{"compound": "Ti2I2BrCl", "space_group": "Pmn21, orthorhombic", "method": "r2SCAN+U+rVV10", "in-plane me* [m0]": 7.2, "density-of-states mass of conduction electrons [m0]": 11, "CB effective density of states at 300 K [cm^-3]": 8.9e+20, "energy distance to the next-lowest conduction band with the same spin orientation [eV]": 0.00, "hole effective mass mp* [m0]": 13, "mh* (∥ layers) [m0]": 9.4}